| crystal | space group | case | functional | remark | result |
|---|---|---|---|---|---|
| monoclinic Ag2BaSiTe2Se2 | C2, #5 | - | r2SCAN+rVV10 | - | Ag-projected mean phonon frequency 67 cm-1; Ba-projected mean phonon frequency 75 cm-1; Si-projected mean phonon frequency 344 cm-1; Te-projected mean phonon frequency 102 cm-1; Se-projected mean phonon frequency 131 cm-1 |
| NaCl-type strontium sulfide | - | temp. 300 K | r2SCAN+rVV10 | - | median mean free path (MFP) of heat-conducting phonons 60 nm; median group speed of heat-conducting phonon modes 2.7 km/s; κ-weighted median phonon relaxation time 22 ps |
| triclinic BaFe2P4O14 | P-1, #2 | - | r2SCAN+U | - | rms vibrational amplitude of barium along a single axis at T = 0 K 0.042 Å; rms vibrational amplitude of iron along a single axis at T = 0 K 0.039 Å; rms vibrational amplitude of phosphorus along a single axis at T = 0 K 0.040 Å; rms vibrational amplitude of oxygen along a single axis at T = 0 K 0.058 Å |
| Cu2WSe4 | I-42m | - | HSE06 + SOC | - | Seebeck coefficient Sa of the undoped material at 900 K 681 uV/K; Seebeck coefficient Sc of the undoped material at 900 K 143 uV/K |
| tavorite-type lithium iron fluorosulfate | - | - | r2SCAN+U | without LO-TO splitting | highest Γ-point phonon frequency 1186 cm-1 |
| LaInGeS4 | P21 | electrons | r2SCAN + SOC | - | S (300 K, doping 1e+18 cm⁻³) -566 uV/K; S (300 K, doping 1e+19 cm⁻³) -370 uV/K; S (300 K, doping 1e+20 cm⁻³) -188 uV/K; S (300 K, doping 1e+21 cm⁻³) -40 uV/K |
| CuF3 | Im-3 | - | r2SCAN and HSE06 | - | wavenumber of the highest-lying longitudinal polar phonon 655 cm-1 |
| AgCoO2 | P63/mmc | at 600 K | r2SCAN+U | - | phonon frequency below which 50% of the heat is carried 162 cm-1; phonon frequency below which 90% of the heat is carried 333 cm-1 |
| CdSb2O6 | P-31m | - | r2SCAN | - | wavenumber of the highest-lying longitudinal polar phonon 698 cm-1 |
| monoclinic HfCu2Te2Se | C2/m, #12 | temp. 300 K | r2SCAN | - | median vg (heat carriers, highest-κ direction) 1.4 km/s; median phonon lifetime (heat-carrying modes, κ_max direction) 21 ps |
| tetragonal AlNd2O3N | I4mm, #107 | - | r2SCAN | - | vibrational frequency with the highest IR intensity 191 cm-1; intensity of the strongest infrared line 2365 km/mol; sum of IR intensities 7693 km/mol; wavenumber of the highest-lying longitudinal polar phonon 751 cm-1 |
| trigonal Sr3MgNb2O9 (strontium magnesium niobate) | P-3m1, #164 | - | r2SCAN | has imaginary modes | high-frequency dielectric constant 4.25; refr. index 2.06; birefringence δ 0.035; below-bandgap Fresnel reflectance 0.120; electronic polarizability αe 23.9 Å³ per formula unit; wavenumber of the highest-lying longitudinal polar phonon 856 cm-1 |
| spinel SnInCuS4 | Imma, #74 | - | HSE06 + SOC | - | intrinsic carrier conc. (T = 900 K) 6.4e+16 cm⁻³ |
| Na3As-type sodium antimonide | - | - | HSE06 + SOC | - | a-axis electrical conductivity per relaxation time σ/τ of the undoped material at 600 K 0.00099 ×10¹⁸ per Ω m s; a-axis electrical conductivity per relaxation time σ/τ of the undoped material at 900 K 0.030 ×10¹⁸ per Ω m s; undoped electrical conductivity over relaxation time along the c axis at 600 K 0.00094 ×10¹⁸ per Ω m s; undoped electrical conductivity over relaxation time along the c axis at 900 K 0.030 ×10¹⁸ per Ω m s |
| stannite Cu2HgSiTe4 | I-42m | Hg 4f core level, reference: mercury, in space group 166 | r2SCAN | - | core-electron binding energy (CEBE) measured from the VB top 100.29 eV; BE shift 0.39 eV; initial-state contribution to the core-level shift 0.04 eV; BE shift due to core-hole screening 0.35 eV |
| triclinic Sr6YMnB6O18 | P-1, #2 | temp. 600 K | r2SCAN+U | - | 100 × F_cubic/F_harmonic at classical thermal displacements 20; percent of heat-carrying phonon scattering due to four-phonon processes 15; 100 × κC/(κP + κC) 43 |
| rhombohedral BaMg2P2O8 | R-3, #148 | holes in the valence band | HSE06 + SOC | - | S (300 K, doping 1e+18 cm⁻³) 700 uV/K; S (300 K, doping 1e+19 cm⁻³) 503 uV/K; S (300 K, doping 1e+20 cm⁻³) 311 uV/K; S (300 K, doping 1e+21 cm⁻³) 146 uV/K |
| OsGa3 | P42/mnm | at 600 K | r2SCAN | - | median mean free path (MFP) of heat-conducting phonons 32 nm; median group speed of heat-conducting phonon modes 2.5 km/s; κ-weighted median phonon relaxation time 11 ps |
| HgGeSe | P3m1 | holes | r2SCAN + SOC | The undoped crystal's own electrons and holes change the coefficient by 10 μV/K or more up to 10¹⁹ per cm³ at 300 K, up to 10²⁰ at 600 K and up to 10²⁰ at 900 K, and the second set's often at heavier doping and lower temperature too. Those values, of which some even have their sign reversed, hang on the gap, and on giving electrons and holes the same relaxation time. r2SCAN usually makes a gap too narrow. HSE06 gives these bands a gap of 0.20 eV | S (300 K, doping 1e+18 cm⁻³) 27 uV/K; S (300 K, doping 1e+19 cm⁻³) 212 uV/K; S (300 K, doping 1e+20 cm⁻³) 93 uV/K; S (300 K, doping 1e+21 cm⁻³) 20 uV/K |
| orthorhombic LiZn(SO4)F (lithium zinc fluorosulfate) | Pnma, #62 | - | r2SCAN | - | S–O nearest-neighbor distance 1.47 Å; Zn–O nearest-neighbor distance 1.98 Å; Zn–F nearest-neighbor distance 1.99 Å; Li–F nearest-neighbor distance 2.03 Å |
| trigonal CrInCu2O4 | P-3m1, #164 | - | r2SCAN+U | - | vibrational contribution to the free energy at 50 K 63 meV per atom; vibrational contribution to the free energy at 100 K 61 meV per atom; vibrational contribution to the free energy at 200 K 50 meV per atom; vibrational contribution to the free energy at 298 K 31 meV per atom; vibrational contribution to the free energy at 600 K -62 meV per atom; vibrational contribution to the free energy at 1000 K -241 meV per atom |
| rhombohedral TbKS2 | R-3m, #166 | - | r2SCAN+rVV10 | - | u_rms,∥c(K, 298 K) 0.107 Å; root-mean-square displacement of potassium perpendicular to the c axis at 298 K 0.122 Å; u_rms,∥c(Tb, 298 K) 0.094 Å; root-mean-square displacement of terbium perpendicular to the c axis at 298 K 0.080 Å; u_rms,∥c(S, 298 K) 0.092 Å; root-mean-square displacement of sulfur perpendicular to the c axis at 298 K 0.089 Å |
| Ta2Ru3Sn2 | R3m | at 300 K | r2SCAN | - | κL along a in a single 100 nm grain 6.3 W/(m K); lattice contribution to the thermal conductivity along b within one grain of size 100 nm 6.3 W/(m K); intragranular κ_lat along the c axis (grain size 100 nm) 6.1 W/(m K) |
| rhombohedral TiSc2CaO6 | R3, #146 | - | r2SCAN | signs depend on the cell's orientation | lattice contribution to the linear electro-optic coefficient r11 -2.81 pm/V; lattice contribution to the linear electro-optic coefficient r33 -2.59 pm/V; lattice contribution to the linear electro-optic coefficient r51 -2.22 pm/V; lattice contribution to the linear electro-optic coefficient r13 -1.56 pm/V; lattice contribution to the linear electro-optic coefficient r22 0.27 pm/V; lattice contribution to the linear electro-optic coefficient r41 -0.32 pm/V |